First-principles data

cyclo[C(CH2C)CHCHCHCH]_ad → CHCHCHCHCCH2C_ad on the (100) surface of Ir | rev-vdW-DF2 | C···C distance in the TS, breaking bond 1.97 Å | imaginary frequency of the transition state (magnitude, rigid slab) 431 cm⁻¹ | net atomic Bader charges summed over the adsorbate in the transition state -0.53 e | ZPE correction to E_a,fwd -0.06 eV